DFT results

With hybrid DFT (HSE06), we obtain for a vacant O site adjacent to a substitutional La impurity at the Hf site in baddeleyite-type HfO2 (charge 0, spin 1/2, on the O site with 3 Hf at a mean 2.08 Å, about C1 symmetry, nucleus: O with 3 Hf at 2.06 to 2.17 Å, 3.72 Å from the atom with the most spin) an isotropic ¹⁷O hyperfine coupling a of -9.82 MHz, an axial ¹⁷O hyperfine coupling b (A∥ = a + 2b) of -1.90 MHz, a quadrupole coupling eQVzz/h of ¹⁷O of 1.59 MHz, a field-gradient asymmetry η of 0.51, a net spin on the atom (in its Voronoi cell) of 0.042 electrons and a net s spin on the atom (in its PAW sphere) of 0.001 electrons.
With PBEsol on HSE06 geometries, we obtain for a Zn-on-Ga antisite adjacent to a Zn-on-Ga antisite in InGaZnO4 (P2/m) (Ga and Zn ordered in rows, charge +1, spin 3/2, about Cs symmetry, nucleus: O with 3 Zn at 2.00 to 2.01 Å, with the most spin) (remark: a mean over unlike nuclei or directions) an isotropic ¹⁷O hyperfine coupling a of -6.01 MHz, an axial ¹⁷O hyperfine coupling b (A∥ = a + 2b) of -11.5 MHz, a quadrupole coupling eQVzz/h of ¹⁷O of -1.32 MHz and a net spin on the atom (in its Voronoi cell) of 0.457 electrons.
Calculations on a substitutional Sn impurity at the Al site in alpha-Al2O3 (R-3c) (charge 0, spin 1/2, about C3 symmetry, nucleus: O with 4 Al at 1.82 to 2.00 Å, 4.21 Å from the atom with the most spin, mean of 3 alike) with DD-PBE0 on HSE06 geometries (remark: this charge is never the stable one) yield an isotropic ¹⁷O hyperfine coupling a of -6.89 MHz, an axial ¹⁷O hyperfine coupling b (A∥ = a + 2b) of -0.88 MHz and a net spin on the atom (in its Voronoi cell) of 0.005 electrons.
With hybrid DFT (HSE06), we obtain for N on O's site in rutile SnO2 (P42/mnm) (charge +2, spin 1/2, about C1 symmetry, nucleus: O with 1 N at 1.40 Å and 3 Sn at 2.20 to 2.44 Å, 1.4 Å from the atom with the most spin) (remark: this charge is never the stable one) an isotropic ¹⁷O hyperfine coupling a of -10.1 MHz, an axial ¹⁷O hyperfine coupling b (A∥ = a + 2b) of -20.1 MHz, a quadrupole coupling eQVzz/h of ¹⁷O of -13.0 MHz, a field-gradient asymmetry η of 0.81, a net spin on the atom (in its Voronoi cell) of 0.105 electrons and a net s spin on the atom (in its PAW sphere) of 0.001 electrons.
With hybrid DFT (HSE06), we obtain for a substitutional As impurity at the Zr site in baddeleyite (ZrO2) (charge -2, spin 1/2, about C1 symmetry, nucleus: O with 3 Zr at 2.06 to 2.17 Å, 3.34 Å from the atom with the most spin) (remark: this charge is never the stable one) an isotropic ¹⁷O hyperfine coupling a of -10.6 MHz, an axial ¹⁷O hyperfine coupling b (A∥ = a + 2b) of -2.75 MHz, a net spin on the atom (in its Voronoi cell) of 0.033 electrons, a net s spin on the atom (in its PAW sphere) of 0.001 electrons and a net p spin on the atom (in its PAW sphere) of 0.012 electrons.
With DD-PBE0 on HSE06 geometries, we obtain for a substitutional Na impurity at the Ga site in beta-Ga2O3 (charge -1, spin 1/2, on the Ga site with 6 O at a mean 2.00 Å, about C1 symmetry, nucleus: O with 3 Ga at 1.84 to 1.97 Å, 2.8 Å from the atom with the most spin) an isotropic ¹⁷O hyperfine coupling a of -13.9 MHz, an axial ¹⁷O hyperfine coupling b (A∥ = a + 2b) of -9.36 MHz, a quadrupole coupling eQVzz/h of ¹⁷O of 4.29 MHz and a net spin on the atom (in its Voronoi cell) of 0.051 electrons.
Calculations on O on N's site next to a vacancy of N in Si2N2O (Cmc21) (charge +1, spin 1/2, about C1 symmetry, nucleus: O with 2 Si at 1.62 to 1.65 Å, 3.94 Å from the atom with the most spin) with DD-PBE0 on HSE06 geometries (remark: this charge is never the stable one) yield an isotropic ¹⁷O hyperfine coupling a of -30.1 MHz, an axial ¹⁷O hyperfine coupling b (A∥ = a + 2b) of -2.86 MHz, a quadrupole coupling eQVzz/h of ¹⁷O of -5.61 MHz and a net spin on the atom (in its Voronoi cell) of 0.019 electrons.
With PBEsol on HSE06 geometries, we obtain for a substitutional Fe impurity at the Hf site in HfZrO4 (Pc) (polar orthorhombic phase, Hf and Zr in alternate (001) planes, charge 0, spin 3, about C1 symmetry, nucleus: O with 1 Fe at 2.08 Å, 2 Zr at 2.11 to 2.24 Å and 1 Hf at 2.23 Å, 2.08 Å from the atom with the most spin) (remark: a lower, rearranged state exists; not a gapped ground state in this method) an isotropic ¹⁷O hyperfine coupling a of -8.09 MHz, an axial ¹⁷O hyperfine coupling b (A∥ = a + 2b) of -2.56 MHz, a quadrupole coupling eQVzz/h of ¹⁷O of -1.31 MHz and a net spin on the atom (in its Voronoi cell) of 0.130 electrons.
Calculations on a vacancy of O in alpha-quartz SiO2 (P3221) (charge +1, spin 1/2, about C1 symmetry, nucleus: O with 2 Si at 1.61 to 1.62 Å, 3.47 Å from the atom with the most spin) with DD-PBE0 on HSE06 geometries (remark: this charge is never the stable one) yield an isotropic ¹⁷O hyperfine coupling a of -2.41 MHz, an axial ¹⁷O hyperfine coupling b (A∥ = a + 2b) of -0.33 MHz, a quadrupole coupling eQVzz/h of ¹⁷O of -5.49 MHz and a net spin on the atom (in its Voronoi cell) of 0.001 electrons.
Calculations on a vacant O site adjacent to a substitutional Al impurity at the Ti site in rutile TiO2 (P42/mnm) (charge +2, spin 1/2, about C1 symmetry, nucleus: O with 1 Al at 1.92 Å and 2 Ti at 2.18 to 2.20 Å, with the most spin) with hybrid DFT (HSE06) yield an isotropic ¹⁷O hyperfine coupling a of -54.2 MHz, an axial ¹⁷O hyperfine coupling b (A∥ = a + 2b) of -131 MHz, a quadrupole coupling eQVzz/h of ¹⁷O of -13.9 MHz, a field-gradient asymmetry η of 0.14, a net spin on the atom (in its Voronoi cell) of 0.883 electrons and a net s spin on the atom (in its PAW sphere) of 0.013 electrons.
With DD-PBE0 on HSE06 geometries, we obtain for a vacant Si site in ZrSiO4 (I41/amd) (charge -1, spin 1/2, about C1 symmetry, nucleus: O with 1 O at 1.31 Å and 2 Zr at 2.20 to 2.32 Å, 1.31 Å from the atom with the most spin) (remark: the state is in doubt) an isotropic ¹⁷O hyperfine coupling a of -27.6 MHz, an axial ¹⁷O hyperfine coupling b (A∥ = a + 2b) of -49.8 MHz, a quadrupole coupling eQVzz/h of ¹⁷O of -13.8 MHz and a net spin on the atom (in its Voronoi cell) of 0.274 electrons.
Calculations on a vacant In site adjacent to a substitutional Sn impurity at the In site in bixbyite In2O3 (charge -1, spin 1/2, on the In site with 6 O at a mean 2.18 Å and the In site with 6 O at a mean 2.19 Å, about C1 symmetry, nucleus: O with 4 In at 2.17 to 2.26 Å, 2.73 Å from the atom with the most spin) with PBEsol on HSE06 geometries (remark: this charge is never the stable one) yield an isotropic ¹⁷O hyperfine coupling a of -0.30 MHz, an axial ¹⁷O hyperfine coupling b (A∥ = a + 2b) of -10.0 MHz, a quadrupole coupling eQVzz/h of ¹⁷O of 1.70 MHz and a net spin on the atom (in its Voronoi cell) of 0.060 electrons.